DFT results

r²SCAN ΔSCF on r²SCAN+rVV10 geometries gives a surface Al atom (bonded to 3 O, and to N of the adsorbate; 0.6 Å above the adsorbate-free surface's top heavy atom; one of 2 alike) beside reacted SiMe2(NMe2)2 (split into C4H12NSi (on Al and O) and C2H6N (on Al)) on bare α-Al2O3 (0001) substrate (coverage 0.73 per nm²) (remark: its lab check passed, but had no case like this; its calibration, in a metal, may not carry over; other products may be lower) a BE(Al 2p3/2) relative to E_vac of the surface prior to adsorption (single-line experimental calibration) of 77.90 eV.